First-principles data

[HSE06 on r2SCAN geometries] amorphous In-Ga-Zn oxide (In:Ga:Zn = 3:1:1), O atom (bonded to 2 In and 2 Zn; 3.58 Å from the defect) at interstitial H (charge +1; as a hydroxyl; nearest metals In at 2.4 Å, Zn at 2.5 Å, Zn at 2.6 Å, In at 2.6 Å and In at 2.6 Å) (remark: such values missed their lab check; a learned potential made the glass): quadrupole coupling C_Q of ¹⁷O = -1.76 MHz
[r2SCAN+rVV10] Ge(111) terminated with 1 ML Cl (one per top Ge atom) and carrying an extra 4.8 Cl/nm², cell area 1.25 nm² (remark: a rebuilt layer, which a real surface needn't reach): mean Bader charge before the modification (lifted surface Ge bonded to 1 Cl of the added atoms) = 0.52 e, mean Bader charge after the modification (lifted surface Ge bonded to 1 Cl of the added atoms) = 1.01 e
[harmonic transition-state theory on RPBE//rev-vdW-DF2] dissociation of adsorbed NiCl2 into adsorbed NiCl and Cl on N(CH3)2-precovered Ni/Si-terminated NiSi(111) (3.5 N(CH3)2/nm²), A = 1.16 nm² (remark: the layer rearranges into a higher form than its reference, and a lower one may exist; it may split as it lands): log10 of the forward rate constant in s⁻¹ (200 °C) = 8.7, log10 of the forward rate constant in s⁻¹ (300 °C) = 9.4, log10 of the forward rate constant in s⁻¹ (400 °C) = 9.8
[r2SCAN on r2SCAN+rVV10 geometries] vacuum-separated ZrO2 (101) slab containing 6 cation planes and constructed from the tetragonal structure (space group P42/nmc), indexed with a 3.6 × 3.6 × 5.2 Å unit cell, 1×2 lateral cell, unpassivated faces, 2 Al at Zr sites plus 1 vacant O site per 91 Å² cell, dopants in the next-to-outermost cation layer (remark: the same calculation in r2SCAN+rVV10 missed its lab check; includes a move of the O vacancy to the surface): segregation energy from the film's middle (negative if favorable) = -0.512 eV per Al
[r2SCAN-D4/SMD//B3LYP-D4] aqueous WO2(OH)-OWO2OH + HF2⁻ reaction (W–O cleavage, WO3 cluster model), 2 additional explicit H₂O, etchant at 1 mol L⁻¹, path starting with binding of the new group at the metal center (remark: this method missed its lab check; the change with temperature is unreliable; rough, as its top isn't a saddle; the metal has fewer neighbors than in many solids, so may react far more easily than its film; the metal may hold too few waters; ωB97M-V's barriers on metals are below measured ones; forms with a further bridge, which can be much lower, were left out): log10 of the Eyring rate per bond in s⁻¹ (80 °C, 1 mol/L of etchant) = 7.1
[r2SCAN] amorphous In-Ga-Zn oxide (In:Ga:Zn = 1:1:2), Zn atom (bonded to 4 O; 2.90 Å from the defect) at interstitial H (charge +1; as a hydroxyl; nearest metals Ga at 2.5 Å, In at 2.7 Å, Zn at 2.7 Å, Zn at 2.7 Å and Zn at 2.9 Å) (remark: such values missed their lab check; a learned potential made the glass): quadrupole coupling C_Q of ⁶⁷Zn = 27.9 MHz, field-gradient asymmetry η = 0.30
[RPBE on rescaled r2SCAN geometries] Pt2Si [I4/mmm], free-standing 1.89 nm thick (001) film, 13 atomic layers, both faces Si-terminated (remark: this method missed its lab check on elements' work functions): work function = 4.81 eV
[binary-encounter-Bethe (BEB) theory on G0W0 levels//ωB97X-D3(BJ)] gaseous nPr, name: propyl radical (remark: not checked against measurements): electron energy at the peak of the ionization cross section = 72 eV
[r2SCAN+rVV10 on rescaled rev-vdW-DF2 geometries] atomic nitrogen on Mo(100), 1.3 N atoms per nm², energetically preferred site (remark: the same calculation in rev-vdW-DF2 missed its lab check on pure metals; run without spin, though it may be magnetic): adsorption energy (N taken from gaseous NH3 minus 3/2 H2, negative if exothermic) = -1.48 eV
[HSE06] alpha-quartz GeO2, Hf atom occupying a Ge lattice site complexed with a P atom occupying a Ge lattice site, charge 0, spin 1/2, about C1 symmetry, nucleus: O with 2 Ge at 1.73 to 1.79 Å, 1.79 Å from the atom with the most spin, the higher in isotropic coupling's size of 2 such (remark: this charge is never the stable one): principal ¹⁷O hyperfine value (smallest in size) = -116 MHz, principal ¹⁷O hyperfine value (middle in size) = -117 MHz, principal ¹⁷O hyperfine value (largest in size) = -151 MHz, core-polarization part of the isotropic ¹⁷O hyperfine coupling = 6.57 MHz
[r2SCAN] CdTe, Pb atom occupying a Cd lattice site, charge +2, atom: Cd with 4 Te at 2.81 to 2.93 Å, 4.7 Å from the defect: Bader charge of Cd (ground state) = 0.59 e, change in the Bader charge of Cd (from the perfect crystal) = -0.01 e
[rev-vdW-DF2//r2SCAN+rVV10] bulk SnF4 [I4/mmm], etch reaction SnF4(s) + CO(g) → SnF4(CO)(g) (remark: only r2SCAN+rVV10 has a lab check's verdict): overall reaction energy per atom removed = 1.21 eV
[r2SCAN+rVV10] Ca,Nb co-doped antipolar orthorhombic Pbca HfO2 with 3.12% Ca and 6.25% Nb on the cation sites, no applied stress, one SQS realization with cell contents Hf29Nb2CaO64: volume per cation site = 32.89 Å³
[HSE06] α-Al2O3 [R-3c, #167], C atom occupying an Al lattice site complexed with a Zn atom occupying an Al lattice site, charge -1, spin 1/2, about C1 symmetry, nucleus: Al with 6 O at 1.75 to 2.06 Å, 3.1 Å from the atom with the most spin (remark: the isotropic part lacks core polarization): principal ²⁷Al hyperfine value (smallest in size) = 20.7 MHz, principal ²⁷Al hyperfine value (middle in size) = 20.9 MHz, principal ²⁷Al hyperfine value (largest in size) = 26.6 MHz
[r2SCAN] h-BN, Mg atom occupying a B lattice site complexed with a B vacancy, at the experimental lattice parameters, charge state -2 (remark: such values missed their lab check, which had only other elements): initial-state B 1s binding-energy shift from the perfect crystal (one atom 1.8 Å from the defect's centre) = -2.57 eV, initial-state B 1s binding-energy shift from the perfect crystal (one atom 2.2 Å from the defect's centre) = -1.55 eV, initial-state B 1s binding-energy shift from the perfect crystal (one atom 2.4 Å from the defect's centre) = -1.55 eV, initial-state B 1s binding-energy shift from the perfect crystal (one atom 2.9 Å from the defect's centre) = -0.49 eV, initial-state B 1s binding-energy shift from the perfect crystal (one atom 3.1 Å from the defect's centre) = -1.83 eV, initial-state B 1s binding-energy shift from the perfect crystal (one atom 3.6 Å from the defect's centre, the lower in value of 2 sorts there) = -2.19 eV
[optB86b-vdW on r2SCAN geometries] NiSi2 [Fm-3m, #225], Ru dissolved, element-rich limits at μ_i = μ_i(pure element) or where a vacancy formation energy reaches zero, other compounds neglected (remark: not checked against measurements): equilibrium activation energy of diffusion as an interstitial, from its most stable site (Ni-rich) = 4.25 eV, equilibrium activation energy of diffusion as an interstitial, from its most stable site (Si-rich) = 5.20 eV
[RPBE] RhAl (CsCl prototype), Σ3 (111)[1-10] symmetric tilt grain boundary, Ag on Al site, 0.61 nm² per solute atom (remark: not checked against measurements; the fracture surfaces are metastable): Rice-Wang change in the work of separation per solute atom (negative if embrittling) (solute at its most stable site on either fracture surface) = -0.63 eV
[optB86b-vdW on r2SCAN geometries] TiSi2 [Cmcm, #63], Ag diffusing by the vacancy mechanism, replacing titanium, paired with a titanium vacancy, with a < c < b (remark: the same calculation in r2SCAN missed its lab check; an upper bound): activation energy of diffusion at a fixed vacancy concentration = 3.84 eV
[r2SCAN] low quartz (SiO2), Zr atom occupying a Si lattice site complexed with interstitial H, N↑ − N↓ equivalent to 1 μB at q = 0 and 0 μB at q = -1, higher-lying local minimum at q = -1 (remark: one charge is never the lowest (negative U)): mass-weighted displacement ΔQ between the charge states (0/-1) = 9.73 amu^½ Å, largest displacement of an atom between the charge states (0/-1) = 1.31 Å
[DD-r2SCAN] GaN, Fe atom occupying a Ga lattice site complexed with a N vacancy, net magnetization 4 μB (q = +2), 5 μB (q = +1) (remark: such values missed their lab check): relaxation energy (charge +2, from the geometry of charge +1) = 0.92 eV, Huang Rhys factor (charge +2, from the geometry of charge +1) = 55, effective phonon energy (charge +2, along the +2/+1 configuration coordinate) = 14 meV, relaxation energy (charge +1, from the geometry of charge +2) = 0.99 eV, Huang Rhys factor (charge +1, from the geometry of charge +2) = 42, effective phonon energy (charge +1, along the +2/+1 configuration coordinate) = 21 meV
[HSE06 on r2SCAN geometries] GaP [F-43m], In on Ga's site at the perfect screw dislocation, Burgers vector 1/2⟨110⟩, line along ⟨110⟩, core structure: glide set, reconstructed with a double period, one defect per 15.4 Å of line (remark: the same calculation in r2SCAN missed its lab check in Si): binding energy to the dislocation (positive if they attract, charge 0) = 0.31 eV
[HSE06] hexagonal La2O3 [P-3m1, #164], N atom occupying an O lattice site complexed with an Y atom occupying a La lattice site, charge 0, spin 1/2, on the O site with 6 La at a mean 2.73 Å, about Cs symmetry, nucleus: O with 4 La at 2.36 to 2.45 Å, 5.01 Å from the atom with the most spin, mean of 2 alike: principal ¹⁷O hyperfine value (smallest in size) = -1.11 MHz, principal ¹⁷O hyperfine value (middle in size) = -1.13 MHz, principal ¹⁷O hyperfine value (largest in size) = -4.51 MHz, core-polarization part of the isotropic ¹⁷O hyperfine coupling = 0.90 MHz
[r2SCAN+rVV10] WS2 [P63/mmc, #194], 2H polytype, [2-1-10] uniaxial tension, all other stress components zero (remark: the structure may change to another form before the highest stress): strain energy (at 20% tensile strain) = 306.2 meV/atom, strain energy (at 22.5% tensile strain) = 359.0 meV/atom, strain energy (at 25% tensile strain) = 410.1 meV/atom
[r2SCAN] amorphous In-Ga-Zn-O (In:Ga:Zn = 3:2:1), Zn atom (bonded to 4 O; 3.46 Å from the defect) at interstitial H (charge -1; as H on metal; nearest metals Ga at 1.6 Å, Ga at 2.9 Å, In at 3.0 Å, Zn at 3.5 Å and Ga at 3.5 Å) (remark: not checked against measurements; a learned potential made the glass; usually not the lowest form at this charge; without the cell's charged background, about 0.2 eV higher per unit of positive charge; with the core hole its sign may differ): initial-state Zn 1s binding-energy shift (relative to its element's mean in the defect-free film) = -0.06 eV, initial-state Zn 1s binding-energy shift (relative to the same atom without the defect) = 0.08 eV
[rev-vdW-DF2] fragmentation of surface-bound Al(CH3CH(CH2)CH3)F2 into AlF2 and CH3CH(CH2)CH3 adsorbates on the aluminum-terminated (100) facet of NiAl (remark: this method puts whole depositions too far uphill): reaction energy (each species adsorbed separately) = 0.07 eV
[r2SCAN+rVV10//rev-vdW-DF2] *Ir(CH2CHCH2)(CO)3 → *Ir(CO)3 + *CH2CHCH2 on Ir(111) (CH2CHCH2 precoverage 3.1 nm⁻²), A = 1.61 nm² (remark: the same calculation in rev-vdW-DF2 missed its lab check on clean surfaces' barriers; a bond is so stretched that an adsorbate may be little more than its pieces; a ligand is bound by another atom than usual; the barrier may be far too high, as the path may not begin at the reactant's lowest pose): activation barrier from the adsorbed reactant = 0.86 eV
[ωB97M-V/SMD//B3LYP-D4] the fifth transition state in the aqueous cleavage of the Si-N bond of Si(NH2)2(OH)-NHSiH3 (a cluster model of silicon nitride) by HF, 6 further explicit waters, etchant at 1 mol/L, associative path; at this point: H transfer: Si-N Wiberg bond order (bond to the leaving group) = 0.52, intrinsic atomic orbital charge on the central Si = 1.80 e, intrinsic atomic orbital charge on the leaving N = -1.03 e
[r2SCAN with HSE06 band edges] WO3 [P21/c], Mn on W's site (remark: such peaks were too low in GaN; this method missed its lab check on levels): emission peak if radiative (electron capture at charge -1) = 0.72 eV
[r2SCAN] substitutional Nb on the Ta site in amorphous Ta39Al14N47, averaged over sites (remark: not checked against measurements; a learned potential made the glass): substitution energy (against bulk Nb and bulk Ta) = -0.06 eV
[r2SCAN on HSE06 geometries] C [Fd-3m], Ge on C's site next to O on C's site, charge +1, spin 1/2, about Cs symmetry, nucleus: Ge with 1 O at 1.77 Å and 3 C at 1.77 to 1.78 Å, part of the defect, 2.73 Å from the atom with the most spin: quadrupole coupling eQVzz/h of ⁷³Ge = -154 MHz, net spin on the atom (in its Voronoi cell) = 0.008 electrons
[PBEsol] MoSi2, step along [001] on the (110) surface, C11b structure, unreconstructed, one layer high (remark: the same calculation in r2SCAN+rVV10 missed its lab check): step formation energy per length (extrapolated to an isolated step from terraces 4.5 to 11.3 Å wide) = 157.1 meV/Å
[PBEsol with a finer k-mesh on r2SCAN+rVV10 geometries] a shorted capacitor of polar (Pca21) ZrO2 (001) between NiO2-ended LaNiO3(001) electrodes, 8 cation planes thick, cubic perovskite LaNiO3 strained to fit the film, abrupt single-domain model, polarization counted from cubic fluorite (remark: the same calculation in r2SCAN+rVV10 missed its lab check; the electrode is strained by up to 5.7%; an electrode reconstructed; sensitive to spin; carriers spilled into the film in r2SCAN+rVV10, so barriers and fields reflect a pinned band edge, not the interface; includes any change in the interface's bonding): change in the electron barrier on polarization switching (pointing away from the electrode minus toward it) = -0.02 eV